Within PBEsol, La3Ni4Ga2 [C2/m] is found to have an E_f of -0.5 eV atom⁻¹.

Within rev-vdW-DF2, Ca₄Mg [I4/m, #87] (remark: doubtful: it includes the strain energy of another functional's geometry) is found to have an E_f of 0.0 eV atom⁻¹.

LaRuAsO [P4/nmm, #129] was studied in HSE06 (remark: doubtful: it includes the strain energy of another functional's geometry), where its E_f equals -2.1 eV atom⁻¹.

Within SevenNet-l3i5 (machine-learned potential), Ni₃Ag₃Au₂In₁₆ [I222, #23] is found to have an E_f of -0.1 eV atom⁻¹.

Within PBEsol, LaRh₂ [P6₃/mmc, #194] is found to have an E_f of -0.6 eV atom⁻¹.

EuCo2P2 [I4/mmm] was studied in optPBE-vdW (remark: doubtful: it includes the strain energy of another functional's geometry), where its E_f equals -0.9 eV atom⁻¹.

HfZrTaTiO8 [P2] was studied in optPBE-vdW (remark: doubtful: it includes the strain energy of another functional's geometry), where its E_f equals -3.4 eV atom⁻¹.

Zr₂Pt₃Se₁₀ [C2/m, #12] was studied in LDA (remark: doubtful: it includes the strain energy of another functional's geometry), where its E_f equals -0.7 eV atom⁻¹.